Within LAK on r²SCAN geometries, a Zn atom (bonded to 4 O at 1.93 to 2.07 Å) in a-In–Ga–Zn–O with cation ratio In:Ga:Zn = 1:3:6 (quenched structure 1, no defects) (remark: such values missed their lab check; a learned potential made the glass) is found to have a C_Q (e²qQ/h) of ⁶⁷Zn of -17.8 MHz.
Within optB88-vdW//r²SCAN+rVV10, the reaction [C6H15O3Si]* + MoO2Cl2 → Cl* + [C6H15O3Si]MoO2Cl* at a full inhibitor layer of trimethoxy(propyl)silane (bound by Si(nPr)(OMe)3 → SiC6H15O3* + ½ H2; 1.9 per nm²) on Ru(0001) (clean surface) (A = 1.57 nm² per cell) (remark: not checked against measurements; the top may be a constrained point on the way into the layer) is found to have a ΔE_TS (vs. separated reactants) of -0.22 eV.
Within transition-state theory on r²SCAN+rVV10, the reaction Si-H + H2O → Si-OH + H2 of one molecule with one Si-H bond in silicon-rich amorphous SiN:H network in which H makes up 13% of the atoms (Si₅₂N₅₆H₁₆ cell) (at one 1.49 Å bond picked as typical, with the attacked Si bonded to 1 H, 1 N and 2 Si, and the leaving H to 1 Si) (remark: not checked against measurements; the glass is a bond-switching model; no tunnelling or back reaction) is found to have a log10 of the pre-exponential factor in s⁻¹ at 900 °C, including the zero-point contribution of 11.9.
Within DD-PBE0 on HSE06 geometries, a C self-interstitial in 4H-carborundum (4H polytype, charge 0, spin 1, about Cs symmetry, nucleus: Si with 4 C at 1.78 to 1.88 Å, 2.56 Å from the atom with the most spin) (remark: the isotropic part lacks core polarization) is found to have a Si-29 contact hyperfine constant of -47.5 MHz and a b(²⁹Si) (A∥ = a + 2b) of -3.47 MHz.
Mo substituting for B in zincblende boron monophosphide in F4̄3m (q = -1) was studied in HSE06 (partly with r²SCAN force constants) + T-matrix (remark: not checked against measurements; from a small supercell, whose images affect the defect strongly), where its phonon frequency at the scattering resonance equals 3.9 THz.
La–Ga co-doped polar o-phase Hf₀.₅Zr₀.₅O₂ (Pca2_1) with La on 6.25% and Ga on 6.25% of cation sites, compensated by vacancies on 3.12% of O sites (zero stress, one Hf₁₄Zr₁₄La₂Ga₂O₆₂ special quasirandom structure (SQS)) was studied in r²SCAN+rVV10, where its effective number of nearest neighbors of La equals 6.7, its d_mean(La), bond length equals 2.418 Å, its effective number of nearest neighbors of Hf equals 6.6, its d_mean(Hf), bond length equals 2.124 Å, its effective number of nearest neighbors of Zr equals 6.6 and its d_mean(Zr), bond length equals 2.142 Å.
the gas-phase dissociative electron attachment e⁻ + PH2(SMe) → PH2 + SMe⁻ was studied in r²SCAN-D4//ωB97X-D3(BJ) (remark: not checked against measurements), where its thermochemical reaction threshold ΔE(0 K) equals 0.89 eV.
the gas-phase ion-pair formation e⁻ + Ti(NH2)3(NMe2) → Ti(NH2)2(NMe2)⁺ + NH2⁻ + e⁻ was studied in r²SCAN-D4//ωB97X-D3(BJ) (remark: not checked against measurements), where its thermochemical reaction threshold ΔE(0 K) equals 9.02 eV.
Within LDA on r²SCAN+rVV10 geometries, an Y_Hf–V_O pair at the 180° domain wall lying in the (100) plane of the polar o-phase (Pca2₁) of Hf₀.₅Zr₀.₅O₂ (tetragonal displacement pattern kept, polar layers unshifted, cations ordered on alternate (001) planes, +1 charge state, defect at (x, y, z) = (0, 0, 0) and (0.25, -0.25, -0.25) of the nonpolar parent cell, 3-fold O site, areal defect density 1/(51 Å²) on the wall) (remark: not checked against measurements; the wall slides freely from some places; the fixed cell favours places midway through a step; the wall is held partway through a step, so it depends on the defects' spacing; uncorrected for its images' field, which can attract the wall) is found to have a binding energy between defect and domain wall, E_b > 0 for attraction of 0.584 eV.
Within transition-state theory on optB88-vdW//r²SCAN+rVV10, the reaction AcOH → C2H3O2* + H* (AcOH = acetic acid) on AlN(0001) with three NH₂ and one NH₃ per four surface Al atoms (in-plane cell area 1.00 nm², pressure of the gas 10 Pa) (remark: r2SCAN+rVV10 missed its lab check on sticking probabilities; the polar slab has an unscreened field) is found to have a log10 of the surface reaction rate constant relative to the adsorbed state, k in s⁻¹, T = 250 °C of 12.4, a log10 k_r (reverse reaction, k_r in s⁻¹) at 250 °C of 11.1 and a log10(forward TOF / s⁻¹) at 250 °C, without the back reaction of 4.4.
Within r²SCAN+rVV10, initially bare CoSi2(111), ending in a Si-Co-Si trilayer, after adsorbing 3.6 H per nm² (surface area of 1.10 nm² per cell) is found to have a N_broken (back bonds, per cell) of 0.0.
A C atom (bonded to H, 2 C and Hf; one of 10 alike) of intact adsorbed HfCp2Me2 on O-covered Mo(110) (0.50 ML, threefold sites, 2×1) (surface coverage 0.89 nm⁻²) was studied in r²SCAN ΔSCF on r²SCAN+rVV10 geometries (remark: its lab check passed, but had no case like this; at best metastable, as a reacted form is lower; the hole is probably overscreened in this small cell; a charge-transfer final state, so the main line may lie higher), where its C 1s core-electron binding energy (CEBE) from E_F on a scale anchored to one measured line equals 285.39 eV.
isolated Cu(ads) at step B (triangular microfacet) of Ir(111) was studied in PBEsol (remark: the same calculation in r2SCAN+rVV10 missed its lab check on metal adatoms), where its energy change on adsorbing a free atom at the step's foot (negative if bound) equals -4.296 eV.
Within optB88-vdW//rev-vdW-DF2, CH₃C(O)N(ads) → CH₃CO(ads) + N(ads) on the Co(0001) surface (remark: not checked against measurements) is found to have a Δ_rE for separately adsorbed species of 0.22 eV.
The reaction N-H* + Hf(MeCp)2Me(OMe) → N-Hf(MeCp)2Me* + MeOH (Hf(MeCp)2Me(OMe) = methoxo(methyl)bis(methylcyclopentadienyl)hafnium) at a full inhibitor layer of acetylacetone (enol) (bound by Hacac + NH2* → C5H7O2* + NH3; 3.4 per nm²) on a-Si₃N₄ slab terminated by NH₂ (4.3 nm⁻²) and NH (4.3 nm⁻²) (in-plane cell area 1.16 nm², pressure of the gas 10 Pa) was studied in transition-state theory on HSE06-D3(BJ)//r²SCAN+rVV10 (remark: not checked against measurements; from a constrained structure, not a true saddle; its edge-sharing tetrahedra may be unusually reactive; one patch of a glass that a learned potential made; the final products' energy is unknown; the slab has a lower form; with estimated vibrations), where its log10 of the site-normalized net reaction rate in s⁻¹ at 150 °C, with competing channels neglected equals -99.6, its log10 of the site-normalized net reaction rate in s⁻¹ at 250 °C, with competing channels neglected equals -81.5 and its log10 of the site-normalized net reaction rate in s⁻¹ at 350 °C, with competing channels neglected equals -69.2.
aqueous [Fe(C3H2O4)(OH)(H2O)3] (octahedral, sextet, ligand bound by 2 carboxyl O; ligand, in any protonation state: malonate) was studied in B3LYP-D4/C-PCM with no outer waters, where its bond length r(O-H) at the H bearing the most positive charge equals 0.972 Å, its zero-point energy correction equals 368.3 kJ/mol and its coordination number of the Fe center equals 6.